According to PBEsol + transition-state theory with r2SCAN vibrations, the Al adatom on Al/Sc-terminated C15 Al2Sc(110) (most stable termination, unreconstructed) (remark: the same calculation in r2SCAN missed its lab check on pure metals' adatoms; this ideal face wouldn't be stable in equilibrium) has a log10 D of the defect itself, not weighted by its concentration, in cm²/s at 300 °C along [-110] of -15.9.
At the rev-vdW-DF2 level, SiH2Br on the Si/Ti-terminated C54 TiSi2(131) surface (a < b < c setting) shows a net QTAIM charge on the adsorbate of -0.69 e, a work function shift on adsorption at 1 adsorbate per 1.11 nm² of 0.28 eV and a highest harmonic wavenumber of the adsorbate of 2084 cm-1.
At the PBEsol on r2SCAN+rVV10 geometries level, an isolated slab with 6 metal-atom layers built from bulk ferroelectric Pca21 ZrO2 in the (101) orientation (c as polar axis, positive polar surface functionalized with OH⁻ and negative one with H⁺, areal density 1 per 37 Å² each) (remark: not checked against measurements; sensitive to the arrangement of H) shows a vacuum level offset ΔE_vac (positive polar face minus negative polar face) of -0.03 eV.
According to HSE06, trigonal IrGe4 (space group P3121) (r2SCAN lattice parameters and atomic positions) has an average Fermi velocity of 4.23 ×10⁵ m/s.
According to r2SCAN ΔSCF, Ti(Hf)-O(i) in monoclinic HfO2 (charge +2, atom: O with 2 O at 1.46 to 1.49 Å, 1 Ti at 2.20 Å and 1 Hf at 2.70 Å, part of the defect) (remark: such values missed their lab check) has an initial-state O 1s binding-energy shift with respect to the O site average in the pristine crystal of 6.00 eV.
At the rev-vdW-DF2 level, solid Ga2(C12H18N2O2)(Me)4 (C12H18N2O2 has SMILES CC([O-])=CC(C)=NCCN=C(C)C=C(C)[O-]) (molecular crystal, P-1, Z = 1 per primitive cell, hypothetical packing taken from the Al analogue) shows a density ρ of 1.516 g/cm3 and a lowest Γ-point optical phonon wavenumber of 32 cm-1.
At the rev-vdW-DF2 on r2SCAN+rVV10 geometries level, the reaction P=O + HF → P(F)-OH of one molecule with one P=O bond in amorphous phosphosilicate with a 1:8 phosphorus-to-silicon atom ratio (represented by Si32P4O74) (for a typical P=O bond of 1.45 Å, d(P–O) = 1.45, 1.57, 1.57, 1.58 Å at the attacked P, doubly bonded O coordinated to 1 P) (remark: barely checked against measurements; the glass is a bond-switching model; probably about 0.2 eV too low, to judge by coupled cluster on molecules) shows a relative TS energy ΔE_TS (w.r.t. the gas-phase reactant and guest-free glass) of 0.52 eV and a transition-state energy above the molecule's lowest state beside the bond of 1.18 eV.
At the PBEsol + transition-state theory with r2SCAN vibrations level, the vacancy left by removing one Si atom from the Hf/Si-terminated (001) surface of FeB-type HfSi (most stable termination, unreconstructed) (remark: the same calculation in r2SCAN missed its lab check on pure metals' adatoms; this ideal face wouldn't be stable in equilibrium) shows a log10 D of the defect itself, not weighted by its concentration, in cm²/s at 300 °C along [010] of -22.8, a log10 [δ_sD_s (cm³/s)] along [010], 100 °C, stoichiometric compound of -65.8, a log10 [δ_sD_s (cm³/s)] along [010], 300 °C, stoichiometric compound of -45.8 and a log10 [δ_sD_s (cm³/s)] along [010], 400 °C, stoichiometric compound of -40.3.
According to r2SCAN+rVV10, the reaction Cl* + H* → HCl(g) (recombinative desorption) at neighbouring atoms of two dimers in one row (Ge-Cl and Ge-H) on otherwise H-covered Si(001)-2×1, with its top two layers of Ge (2.36 nm² supercell) (remark: this method missed its lab check on barriers; the saddle may be that of another motion) has an activation energy E_a of 2.08 eV, an E_a,rev (from adsorbed products) of 0.01 eV and an overall reaction barrier, maximum energy rise from any state to a subsequent state, including product desorption of 2.42 eV.
According to r2SCAN, a Zn atom (bonded to 4 O; 3.98 Å from the defect) at interstitial H (charge -1; as a hydroxyl; nearest metals Ga at 2.4 Å, Ga at 2.5 Å, Zn at 2.5 Å, Zn at 3.2 Å and In at 3.4 Å) in low-density a-InGaZnO4 model with ρ = 4.75 g·cm⁻³ (remark: such values missed their lab check; a learned potential made the glass; metals trap two of the electrons, and in HSE06 such forms are almost never as stable as charge +1; includes a lasting rearrangement of the glass) has a zinc-67 quadrupolar coupling C_Q of 21.4 MHz and an electric-field-gradient (EFG) asymmetry η of 0.45.
According to r2SCAN ΔSCF on r2SCAN+rVV10 geometries, a surface Si atom (bonded to 3 Si, and to O of the adsorbate; 0.4 Å below the adsorbate-free surface's top heavy atom) beside intact adsorbed Mo(CO)6 on p(2×2) asymmetric-dimer reconstruction of clean Si(100) (0.85 nm⁻² coverage) (remark: its lab check passed, but had no case like this; at best metastable, as a reacted form is lower) has a Si 2p3/2 core-level binding energy (CLBE, from the surface's pre-adsorption vacuum level, aligned to one measured peak) of 105.30 eV, an E_B(Si 2p3/2) − E_B(substrate Si 2p3/2) of 1.06 eV, an initial-state part of BE(Si 2p3/2) − BE(substrate Si 2p3/2) of 0.99 eV and a core-hole screening contribution to the Si 2p3/2 BE shift relative to the substrate signal of 0.07 eV.
At the LDA level, Ce-substituted Pca2₁ ZrO2, 6.25% of cation sites ((111) thin film, in-plane biaxial strain -2%, one Zr30Ce2O64 quasirandom supercell, homogeneous ferroelectric switching along the Pbcm path in which O²⁻ penetrates the cation planes) (remark: not checked against measurements) shows a barrier height for polarization switching of 115.7 meV per formula unit, an energy difference between the reversed and initial states at fixed dopant positions of 5.4 meV per formula unit and a spontaneous polarisation along c, taken as half the switched charge of 66.6 μC cm⁻².
At the LAK level, orthorhombic ZrNiH3 (space group Cmcm) (relaxed using the r2SCAN functional, a the shortest axis and b the longest) shows a ρ₀λ product along a (constant mean free path approximation) of 11.8 ×10⁻¹⁶ Ω m², a ρλ along the b axis at constant λ of 18.4 ×10⁻¹⁶ Ω m², a ρ₀λ product along c (constant mean free path approximation) of 14.1 ×10⁻¹⁶ Ω m² and a resistivity times electron mean free path (same λ for all states, from the directional mean of the conductivity) of 14.3 ×10⁻¹⁶ Ω m².
According to r2SCAN-D4//ωB97X-D3(BJ), gaseous AsH(NHMe)2 (name: bis(methylamino)arsine) (remark: not checked against measurements) has a vertical IP of 8.06 eV and an ionization energy (adiabatic) of 7.59 eV.
According to r2SCAN, C interstitial at the asymmetric Σ17 (1 -5 5)/(-7 -1 1) grain boundary in bcc Mo (misorientation 61.9°) (MLIP stability rank 54/64 (rank 1 most stable), solute coverage 0.71 atoms/nm²) (remark: not checked against measurements) has a solute segregation energy with respect to the most stable solute site in bulk Mo (negative for attraction) of -0.07 eV.
At the HSE06 level, Cl(C)-v(C) in 4H-SiC (C_k–C_k site pair, M(q = +3) = 0 μ_B, M(q = +2) = 1 μ_B, with the q = +3 state metastable) (remark: such barriers missed their lab check, and real ones can be far lower) shows a Marcus barrier for conduction-band electron capture by the +3 charge state of 1.00 eV, a classical activation energy for hole capture at charge +2, from the CC diagram of 0.09 eV and a Marcus hole-capture barrier, q = +2 of 0.06 eV.
According to HSE06, the point defect Nb(Al) in corundum (Al2O3) (lowest-energy configuration for each charge state) (remark: not checked against measurements) has a relaxation volume at charge +2, Fermi level at the top of the valence band of 9.5 Å³, a charge-state +2 relaxation volume, Fermi level pinned to the conduction band edge of 25.9 Å³, a linear strain dependence of the formation energy under in-plane biaxial tension on (001), defect charge +2, Fermi level pinned at the valence band edge of -78 meV/% and a ∂E_form/∂ε for [100] uniaxial loading with free lateral relaxation, tensile strain positive, charge +2, Fermi energy at the VBM of -27 meV/%.
At the scalar-relativistic r2SCAN level, a two-atom system of uncharged C and Ir in free space (lowest of the calculated electronic states) shows an E(HOMO) at a distance of 0.2 Å of -4.43 eV, an E(HOMO) at a distance of 0.25 Å of -4.39 eV, an E(HOMO) at a distance of 0.3 Å of -4.13 eV, an E(HOMO) at a distance of 0.35 Å of -3.78 eV, an E(HOMO) at a distance of 0.4 Å of -3.57 eV and an E(HOMO) at a distance of 0.45 Å of -3.46 eV.
According to ωB97X-D3(BJ), gaseous Ta(NEt2)3⁻ (doublet, anion of: tris(diethylamido)tantalum) (remark: more diffuse functions might bind the anion more; the ion is at best metastable) has a net atomic charge of tantalum in the Hirshfeld scheme of 0.19 e, a least positive Hirshfeld charge on one diethylamido ligand of -0.42 e, a most positive Hirshfeld charge on one diethylamido ligand of -0.35 e, a Hirshfeld spin population on the Ta atom of 0.87, a lowest Hirshfeld spin population on one diethylamido ligand of 0.02 and a highest Hirshfeld spin population on one diethylamido ligand of 0.05.
At the transition-state theory on r2SCAN+rVV10 with PBEsol's prefactor level, a single Co adatom on a single pseudomorphic layer of Ni on Ru(0001) (remark: not checked against measurements; it's partly embedded in the top layer; the added element's arrangement is assumed; the prefactor is assumed, and may be tenfold off) shows an atomic exchange rate per path, adatom with surface atom, at 25 °C of 490000 s⁻¹, an atomic exchange rate per path, adatom with surface atom, at 100 °C of 1.2e+07 s⁻¹, an atomic exchange rate per path, adatom with surface atom, at 250 °C of 5e+08 s⁻¹ and an atomic exchange rate per path, adatom with surface atom, at 400 °C of 3.8e+09 s⁻¹.
At the RPBE on rescaled r2SCAN geometries level, a freestanding 1.82-nm-thick (100)-oriented thin film of cubic Ta (space group Im-3m) (thickness 11 ML, temperature 300 K, current direction [001]) (remark: not checked against measurements) shows a ballistic-limit G/W of 28.4 G₀/nm, a ballistic conductance normalised to cross-sectional area of 1.20 ×10¹⁵ S/m², a ballistic G/A as a fraction of the bulk value of 0.687 and a σ/σ_bulk in the constant relaxation time approximation with τ = τ_bulk of 0.565.
At the r2SCAN level, a Zn atom (bonded to 5 O; 2.98 Å from the defect) at an O vacancy holding two H (charge 0; as two H on metals; the missing O was bonded to 2 Ga and 2 Zn; nearest metals Ga at 1.9 Å, Zn at 2.3 Å, Zn at 2.7 Å, Zn at 3.0 Å and Ga at 3.0 Å) in amorphous Ga-Zn-O with Ga:Zn = 1:1 (remark: not checked against measurements; a learned potential made the glass; with the core hole its sign may differ) shows an initial-state ΔBE(Zn 1s) vs. the Zn mean in the defect-free film of 0.15 eV and an initial-state contribution to the Zn 1s binding energy shift, referenced to the same atom with no defect present of 0.20 eV.
According to r2SCAN+rVV10//rev-vdW-DF2, NH2* → NH* + H* on Rh(111) at a NH precoverage of 6.0 nm⁻² (supercell area of 1.01 nm²) (remark: not checked against measurements; the slab's lower magnetic state isn't used) has a reaction energy with each species adsorbed separately of -0.01 eV.
According to PBE0-D3(BJ)//ωB97X-D3(BJ), the gas-phase reaction Hf(CH3)2Cp2 + C6H5OH → Hf(OC6H5)(CH3)Cp2 + CH4 (second reactant: a molecular model of a phenolic hydroxyl; surface modeled: an oxidised carbon mask, or a resist) (remark: not checked against measurements) has a 298 K reaction enthalpy of -180.2 kJ/mol.